Computed values

Formula  Space group  Functional  Near-Fermi-level density of states (DOS, window half-width ≈ 0.4 eV) [states/eV per atom]
Y2Ni4ZnGe3  C222  vdW-DF3-opt1  0.672